RPBE ΔSCF on r2SCAN+rVV10 geometries gives a surface Ir atom (bonded to 9 Ir, and to Mo of the adsorbate; 0.1 Å above the adsorbate-free surface's top heavy atom) beside the adsorbed product of the step MoO2Cl2 → MoO2Cl* + Cl* on clean Ir(111) (coverage 0.98 per nm²) (remark: its lab check passed, but had no case like this; the product may have lower forms) an Ir 4f7/2 BE (vs. EF, one-point calibration to experiment) of 60.58 eV and a ΔEB(Ir 4f7/2) relative to the substrate line of -0.23 eV.